Computed values

formula, symmetry, system, functional, result
SrCaBi6, P4/mmm, "Ba substituting for Sr, 1 in 4", r2SCAN meta-GGA, "unit-cell edge length a 5.009 Å; c 10.12 Å; doped-site bond distance d_avg, averaged over the 12 nearest neighbours 3.644 Å; atomic volume change ΔΩ/Ω_0 0.761 %"
ZnPbTi4N2, P-6m2, -, r²SCAN+rVV10, unit-cell edge length a 3.086 Å; c 13.47 Å
NbIr2Cu, I4/mmm, -, r2SCAN meta-GGA, unit-cell edge length a 3.982 Å; c 7.294 Å; volumetric mass density 15.53 g/cm^3; average nearest-neighbor distance ⟨d_NN⟩ 2.700 Å; minimum interatomic distance 2.700 Å
LiZn2GaS4, I-42m, -, r2SCAN meta-GGA, unit-cell edge length a 5.456 Å; c 10.57 Å
ZnN6, C2, -, HSE06 hybrid DFT, "unit-cell edge length a 11.17 Å; unit-cell parameter b 5.781 Å; c 7.280 Å; ∠(a, c) of the conventional cell 116.2 deg"
Sc4In3N7, Imm2, "As substituting for N (site 3 of 7), 1 in 14", r2SCAN meta-GGA, "unit-cell edge length a 3.284 Å; unit-cell parameter b 4.679 Å; c 23.00 Å; doped-site bond distance d_avg, averaged over the 6 nearest neighbours 2.532 Å; atomic volume change ΔΩ/Ω_0 5.809 %"
Ta4Mo2RuCo, R-3m, "W replacing Mo, 1 of 8 replaced", r2SCAN meta-GGA, "unit-cell edge length a 4.479 Å; c 21.95 Å; doped-site bond distance d_avg, averaged over the 8 nearest neighbours 2.747 Å; atomic volume change ΔΩ/Ω_0 0.094 %"
NiZn6, Cmcm, "Cd substituting for Zn (next to 2 Ni and 7 Zn), 1 in 24", r2SCAN meta-GGA, "unit-cell edge length a 7.307 Å; unit-cell parameter b 6.474 Å; c 8.355 Å; doped-site bond distance d_avg, averaged over the 9 nearest neighbours 2.804 Å; atomic volume change ΔΩ/Ω_0 1.852 %"
Hf3Zr3FeBi2, P-62m, "Ta replacing Zr, doped with 11.1% tantalum", r2SCAN meta-GGA, "unit-cell edge length a 7.822 Å; c 3.665 Å; doped-site bond distance d_avg, averaged over the 13 nearest neighbours 3.237 Å; atomic volume change ΔΩ/Ω_0 -0.534 %"
Hg2Zn2Se3Te, P-4m2, "Fe replacing Zn, 1 of 8 replaced", r2SCAN meta-GGA, "unit-cell edge length a 4.238 Å; c 12.16 Å; doped-site bond distance d_avg, averaged over the 4 nearest neighbours 2.485 Å; atomic volume change ΔΩ/Ω_0 0.143 %"
Ta2Mo, C2/m, -, r2SCAN meta-GGA, "unit-cell edge length a 9.817 Å; unit-cell parameter b 4.542 Å; c 5.610 Å; volumetric mass density 14.79 g/cm^3; average nearest-neighbor distance ⟨d_NN⟩ 2.756 Å; ∠(a, c) of the conventional cell 124.7 deg"
CsRb2MgBr5, Immm, -, HSE06 hybrid DFT, unit-cell edge length a 5.317 Å; unit-cell parameter b 8.001 Å; c 16.07 Å; volumetric mass density 3.536 g/cm^3; average nearest-neighbor distance ⟨d_NN⟩ 2.977 Å; minimum interatomic distance 2.659 Å
La3Pd4Zn4, C2/m, "Ga replacing Zn, 1 of 12 replaced", r2SCAN meta-GGA, "unit-cell edge length a 8.534 Å; unit-cell parameter b 14.44 Å; c 4.202 Å; doped-site bond distance d_avg, averaged over the 5 nearest neighbours 2.679 Å; atomic volume change ΔΩ/Ω_0 0.078 %"
MgAg3In3, R-3, -, r2SCAN meta-GGA, unit-cell edge length a 8.018 Å; c 16.73 Å; volumetric mass density 7.406 g/cm^3; average nearest-neighbor distance ⟨d_NN⟩ 2.788 Å; minimum interatomic distance 2.782 Å
langasite-type Ca3Ga3Si2TaO14, -, "Se replacing O (next to 1 Ga and 1 Ta), 1 of 28 replaced", r2SCAN meta-GGA, "unit-cell edge length a 8.198 Å; c 5.057 Å; doped-site bond distance d_avg, averaged over the 2 nearest neighbours 2.454 Å; atomic volume change ΔΩ/Ω_0 4.575 %"
NpSi3, P4/mmm, "Ti substituting for Np, 1 in 8", GGA-PBEsol, "unit-cell edge length a 3.957 Å; c 3.903 Å; doped-site bond distance d_avg, averaged over the 12 nearest neighbours 2.738 Å; atomic volume change ΔΩ/Ω_0 -1.622 %"